First-principles data

InAl3P4 (P-43m), Ge on In's site, an ordered alloy; r²SCAN; number of unpaired electrons per defect of charge +1 0.0; number of unpaired electrons per defect of charge 0 1